Calculated properties

formula; symmetry; theory; B_0 [GPa]
orthorhombic RuCoNiSi6; Imm2, no. 44; MACE-MPA-0 (machine-learned potential); 170
rhombohedral IrCo4Al2; R3m, no. 160; MACE-MPA-0 (machine-learned potential); 180